According to DFT-PBE, Hf3WO8 [P1] has a formation energy of -2.92 eV/atom.

At the PBE+D3(BJ) level, HfSSe [P3m1, trigonal] shows a volume of 22.9 Å³/atom.

According to PBE+D3(BJ), IPbSbSr [Pmm2, orthorhombic] (at the lattice parameters of SrPbAsI) has a computed smallest direct gap of 0.984 eV.

According to DFT-PBE, N8Pb3Si3 [Pm, monoclinic] has a density of 6.789 g/cm³, a mean distance to the nearest neighbour of 1.865 Å, a lattice constant a of 8.217 Å, a lattice constant b of 3.195 Å, a lattice constant c of 8.642 Å and a β of the conventional cell of 118.1 °.

At the PBEsol+D3(BJ) level, HgS2Zn [P-4m2, tetragonal] (remark: without LO-TO splitting) shows a highest zone-center phonon of 312 cm-1.

According to DFT-r2SCAN, h-BN [P63/mmc] has a computed band gap of 4.09 eV. Experimentally, BN (P63/mmc) has a band gap of 5.95 eV (hexagonal).

At the DFT-PBEsol level, O6RuSr2Ti [P4/mmm, tetragonal] (P = 4 GPa) (remark: doubtful) shows a magnetic moment of 0.05 μB/atom.

At the DFT-PBE level, GeO4Sn [Cmmm, orthorhombic] (uniaxially strained by +0.75% along [010]) shows a lattice constant a of 6.535 Å, a lattice constant b of 6.695 Å, a lattice constant c of 3.080 Å, a density of 6.294 g/cm³, a mean distance to the nearest neighbour of 1.954 Å and a shortest distance from O to its first shell of neighbours of 1.913 Å.

According to DFT (LDA), Re3Se2Te6W [P3m1, trigonal] (remark: doubtful) has a largest spin moment on one atom of 0.001 μB.

According to TPSS, HfRuTi2O8 [C2/m] has a magnetic moment of 0.04 μB/atom.

According to DFT-PBE, AlRh [P3m1, trigonal] (at the lattice parameters of RhCo) has a computed band gap of 0.00 eV.

According to HSE06@PBE, a 2D sheet of Br6CdGe has an ionization potential of 7.78 eV.

At the DFT-r2SCAN level, Br3NY2 [Ibam, orthorhombic] (P = 3 GPa) shows an electron effective mass of 1.05 m_e.

At the PBE0@PBE level, a 2D sheet of GaTe (-1% in-plane biaxial strain) shows an electron affinity of 2.80 eV.

At the DFT-PBE level, Au3Co2Fe2 [I4mm, tetragonal] shows a density of 13.54 g/cm³, a mean distance to the nearest neighbour of 2.616 Å, a lattice constant a of 2.790 Å, a lattice constant c of 25.86 Å and a mean distance from the Au site to its 12 nearest neighbours of 2.828 Å.

According to DFT-PBEsol, CSiTi2 [R-3m, rhombohedral] ((0001) plane strained biaxially by +0.8%) has a lattice constant a of 3.050 Å, a lattice constant c of 19.21 Å, a density of 4.371 g/cm³, a mean distance to the nearest neighbour of 2.256 Å, a shortest distance from Si to its first shell of neighbours of 2.697 Å and a longest distance from Si to its first shell of neighbours of 3.050 Å.

According to DFT-PBE, AlP2Y [P3m1, trigonal] has a bulk modulus of 60 GPa.

At the DFT-PBEsol level, C2Ge2HfSi3 [Pm, monoclinic] shows a volume of 15.9 Å³/atom.

According to DFT (LDA), BaSrO2 [Imma] (P-1 order) has an energy relative to the R-3m order of 17.82 meV/atom.

According to DFT-PBE, CaMgO3Zn [P3m1, trigonal] (remark: doubtful) has a hole mass (harmonic mean over directions) of 1.290 m_e.

According to DFT-PBEsol, Fe2Si3 [P-4c2, tetragonal] (uniaxially strained by -0.75% along [100]) has a lattice constant c of 8.387 Å, a density of 5.594 g/cm³, a mean distance to the nearest neighbour of 2.195 Å, a shortest distance from Si to its first shell of neighbours of 2.178 Å, a longest distance from Si to its first shell of neighbours of 2.425 Å and a mean transverse strain of 0.284 %.

According to AM05, Bi2Pb2O7 [Fd-3m] (remark: doubtful: the average over energy may be far from the value at the Fermi level itself, and can even change the other way) has a density of states within about 0.4 eV of the Fermi level of 0.334 states/eV per atom.

According to DFT-PBEsol, NiAs-type CrSb (+3.6% biaxial strain in (10-10), no Poisson relaxation) has a density of states within about 0.2 eV of the Fermi level of 0.567 states/eV per atom, a mean Fermi velocity of 4.584 10⁵ m/s, a spin polarisation near the Fermi level of 34.01 %, a largest spin moment on one atom of 2.856 μB, an energy relative to the unstrained cell of 27.12 meV/atom and a mean in-plane stress, positive in tension of 5.906 GPa. Experimentally, unstrained CrSb (P63/mmc) has an ordered moment of 2.7 μB (for Cr, 298 K, neutron diffraction).

At the DFT-PBE level, Co7Ge6Zr4 [Im-3m, cubic] (uniaxially strained by +1% along [110]) shows a density of states within about 0.4 eV of the Fermi level of 0.552 states/eV per atom, an energy relative to the unstrained cell of 1.108 meV/atom and a uniaxial stress, positive in tension of 2.526 GPa.